DFT results

| formula | space group | case | functional | remark | ΔE_sub [eV] |
|---|---|---|---|---|---|
| Sc6Al2CO | Fm-3m | silicon substituting for aluminum, 1 in every 8 substituted | r2SCAN meta-GGA | - | -0.19 |
| MgTiCu4In2 | P4/mmm | vanadium substituting for titanium, 1 in every 4 substituted | HSE06 hybrid DFT | doubtful: it includes the strain energy of another functional's geometry | 1.11 |
| CsZnAs | C2/m | P substituting for As, 1 in 12 | SG4 | doubtful: it includes the strain energy of another functional's geometry | 0.08 |
| Zr3Pt2AuAl3 | P31m | iron substituting for platinum, 1 in every 6 substituted | mBEEF | doubtful: it includes the strain energy of another functional's geometry | 2.87 |
| CaRuFeP2 | I-4m2 | Te substituting for P, 1 in 10 | r²SCAN+rVV10 | - | 2.15 |
| Fe5Al | C2/m | nickel substituting for iron (next to 8 Fe), 1 in every 20 substituted | DFT (PBEsol) | - | 0.41 |
| MnCrF5 | C2/c | aluminum substituting for manganese, 1 in every 4 substituted | r2SCAN meta-GGA | doubtful | -1.46 |
| Ta2Co | I4/mcm | tungsten substituting for tantalum, 1 in every 16 substituted | DFT (PBEsol) | - | 0.34 |
| Y2PtSi3 | P6/mmm | nickel substituting for platinum, 1 in every 4 substituted | r²SCAN+rVV10 | - | 1.14 |
| karrooite (magnesium dititanate) | - | iridium substituting for titanium, 1 in every 12 substituted | r2SCAN meta-GGA | - | 8.76 |
| MgB4 | Pnma | Cu substituting for B (6-fold site), 1 in 32 | HSE06 hybrid DFT | - | 3.34 |
| YCo2Ge2 | Cmme | aluminum substituting for cobalt (5-fold site), 1 in every 12 substituted | MACE-MPA-0 (machine-learned potential) | - | 0.68 |